rhombohedral Al6 N5 P1 (R3) by WC -> directionally averaged hole effective mass (harmonic mean) 0.861 m₀